Computed values

Q: What does r2SCAN meta-GGA give for Sc4FeAl3 intermetallic (Im-3m)?
A: The crystallographic density Dx is 3.52 g/cm3, the ΔE vs. competing phases is 49 meV/atom, the cohesive energy Ec is 4.29 eV per atom and the N(EF) is 0.46 per eV per atom.

Task: estimate the diffusion Monte Carlo on cohesion (with LDA's fixed nodes) result for A-type Y2O3 (P-3m1).
Answer: diffusion Monte Carlo cohesive energy 7.21 eV per atom
As measured, Y2O3 (cubic, Ia-3) has a cohesive energy of 7.27 eV per atom (atomization enthalpy at 298 K, thermochemical cycle).

Task: estimate the r2SCAN meta-GGA result for a (021)-oriented Zr2CuGeSi3 surface (Cmcm).
Answer: WF 4.57 eV

Task: estimate the r2SCAN meta-GGA result for Ta2MoOs intermetallic (Fm-3m).
Answer: incompressibility 280 GPa